First-principles data

Task: estimate the DFT (PBEsol) result for PbSrSn₂Se₆ in No. 44.
Answer: volume 27.9 Å³ per atom

Task: estimate the DFT (PBE) result for FePd₉ in No. 187 (at the lattice parameters of FeCo₉).
Answer: density of states within about 0.2 eV of the Fermi level 1.349 states/eV per atom, spin polarisation near the Fermi level 9.97 % and largest spin moment on one atom 2.366 μB